Calculated properties

At the TM level, the Hg_Au defect in FrAuSe (Cmcm) (12.5% Hg doping) shows a total spin moment ms of the cell of 1 μB and a largest on-site spin moment of 0.197 μB.
At the DFT-HSE06 level, a neutral In vacancy (site 3 of 6) in In6P2As3Sb (P1) (24-atom cell, from the pure elements) shows an energy of formation of 2.74 eV.
At the DFT-HSE06 level, FeRh5Ga4 (P4/mmm) shows a density of states within about 0.2 eV of the Fermi energy of 0.260 states/eV per atom, a spin polarization ratio near the Fermi energy of -17.64 % and a largest on-site spin moment of 3.701 μB.
At the DFT-r2SCAN level, the Cu_Rh defect in RhCoNiAl3 (P4mm) (1 in every 4 substituted) (remark: doubtful: it includes the strain energy of another functional's geometry) shows a substitutional energy of 1.94 eV.
According to rev-vdW-DF2, the neutral V_W defect in WRu3Si2 (P4/mmm) (24-atom supercell) has a density of states within about 0.4 eV of the Fermi energy of 0.494 states/eV per atom.
According to HSE12s, a (001) film of Ba2Sr2Zn (about 13 Å thick (on the ordered crystal's own axes)) has a calculated band gap of 0.00 eV.
At the DFT (LDA) level, a sheet of NbSn3S8 (P2/m) (2 layers) (remark: doubtful: the cells may differ in a second way, such as a distortion that only some of them made, so their differences needn't come from the stated change) shows a density of states within about 0.2 eV of the Fermi energy of 0.174 states/eV per atom.
According to GAM, Mo substituting for Fe (site 1 of 4) in Fe13Ge3 (Pm-3m) (1 in 26) (remark: doubtful: it includes the strain energy of another functional's geometry) has a substitutional energy of 1.17 eV.
At the rMS-RPBEl level, the In_Si defect in Hf3Si2 (P4/mbm) (1 in every 12 substituted) shows a density of states within about 0.4 eV of the Fermi energy of 0.659 states/eV per atom.
According to DFT-PBEsol, Cd substituting for In in SrIn2P2 (R-3m) (1 in 14) (remark: doubtful) has a substitutional energy of 0.35 eV.
According to optB88-vdW, a 2D sheet of Au2BrI (P42cm) (4 layers thick) (remark: doubtful: the gap is so narrow that the bands may be inverted) has an average electron effective mass of 1.04 mₑ.
According to DFT-PBEsol, the S_P defect in BaIr8P4 (P-1) (1 in every 8 substituted) has a density of states within about 0.4 eV of the Fermi energy of 0.420 states/eV per atom.
At the DFT-r2SCAN level, the neutral V_Pd defect (11-fold site) in Pd5AuAs (P4/mmm) (28-atom supercell) shows a maximum host-atom displacement of 0.055 Å.
According to PET-OMAD-S (machine-learned potential), a neutral H interstitial in SnGe6Se3Te4 (Cm) (56-atom cell, from the pure elements) has an energy of formation of 0.95 eV.
At the DFT-HSE06 level, the Ge_As defect (next to 2 Al and 2 Ga) in Ga5Al3As2Sb6 (Pm) (1 in every 4 substituted) shows a calculated largest gap near EF of 0.470 eV and a calculated HOMO-LUMO gap of 0.000 eV.
According to r2SCAN+D3(BJ), the (100) face of SrCuZn3 (Cmcm) (6.0 Å thick) has a work function Φ of 3.45 eV.